r²SCAN predicts that the scandium aluminum nitride Sc₅Al₂N₇ (space group R-3m, No. 166) (+1.5% biaxial strain in the (0001) plane, other dimensions held) has a mean nearest-neighbour (NN) spacing of 2.197 angstrom, a smallest first-neighbour distance of aluminum of 2.140 angstrom and a maximum distance from Al to its first-shell neighbors of 2.140 angstrom.
LDA predicts that molybdenum monophosphide (space group P-6m2, No. 187) (+3% biaxial strain in the (11-20) plane) has a N(E) within ~0.2 eV of EF of 0.399 states/eV per atom, a ⟨vF⟩ of 6.151 10⁵ m/s, an E_strain of 37.39 meV atom⁻¹ and a mean in-plane normal stress in the tension-positive convention of 13.89 GPa.
r²SCAN gives Ba₄P₂O (space group Cmce, No. 64) (+0.5% biaxial strain in the (001) plane) a lattice parameter a of 7.206 angstrom, a cell parameter along the b axis of 16.71 angstrom, a c of 7.454 angstrom, a theoretical density of 4.641 g/cc, a mean nearest-neighbour (NN) spacing of 2.885 angstrom and a smallest first-neighbour distance of oxygen of 2.608 angstrom.
rev-vdW-DF2 gives Cs3Ag2Cl2Br3 (space group I4/mmm) (+2% uniaxial strain along [110]) a calculated band gap of 2.02 eV.